Cd3 Hg1 Mn2 Te6 in P3m1, #156 was studied in PBEsol+SOC (remark: not the ground state), where its net magnetic moment μ equals 0.8 μ_B/atom.